DFT results

| Formula | Space group | System | Method | Result |
|---|---|---|---|---|
| Rb2KOCl | Cmcm | - | r²SCAN+D4 | V/N 28.7 Å^3/atom |
| V2Al3 | P4132 | (001) surface, 10.0 Å film | DFT (LDA) | work function φ 4.09 eV |